compound; symmetry; theory; reflectance (λ = 450 nm) [%]; reflectance (λ = 550 nm) [%]; reflectance (λ = 633 nm) [%]; reflectance (λ = 650 nm) [%]
Rh₅NbZr₂; No. 55; r²SCAN; 52; 54; 53; 54
Ag4Au8In; Pmm2; r²SCAN; 53; 78; 86; 87
Sn₄CuPd₃La₂; No. 115; r²SCAN; 37; 50; 54; 54
CdBi₂Ba₃O₉; No. 164; r²SCAN; 16; 15; 15; 16
MgAgAu2; I-4m2; r²SCAN; 43; 82; 86; 86
MgSc₅P₆; No. 12; r²SCAN; 36; 35; 38; 39
Ga₃Ir₂Rh; No. 123; r²SCAN; 47; 46; 47; 48
TiTaGaC; P63mc; r²SCAN; 50; 46; 49; 50